Calculated properties

DLPNO-CCSD(T)/CBS//B3LYP-D4 plus ωB97M-V/SMD solvation run on the aqueous reaction CH3COOH + Si(OH)(NHSiH3)3 → Si(OH)(NHSiH3)2(OC(O)(CH3)) + SiH3(NH2), undissociated molecules at 1 mol/L in pure water, no explicit solvent (remark: checked against only a few measurements) finished: Gibbs energy of reaction at 25 °C = -15.6 kJ/mol
r2SCAN on HSE06 geometries run on hexagonal lanthanum oxide (P-3m1, no. 164), defect pair of a Sr atom occupying a La lattice site and H at an interstitial site (Sr_La–H_i), charge -1, spin 1/2, about Cs symmetry, nucleus: H with 6 O at 2.46 to 2.53 Å, 5 La at 2.70 to 2.79 Å and 1 Sr at 2.71 Å, part of the defect and with the most spin (remark: this charge is never the stable one) finished: isotropic ¹H hyperfine coupling a = 1131 MHz, axial ¹H hyperfine coupling b (A∥ = a + 2b) = 2.34 MHz, net spin on the atom (in its Voronoi cell) = 0.618 electrons